- La₃Y₂LuSb₃Bi₃ (#8): r²SCAN min. optical phonon freq. at Γ (imag. as negative) 60.18 cm-1
- CuSc₂AsS₂ (#119): N12 θD from the mean sound velocity 211.6 K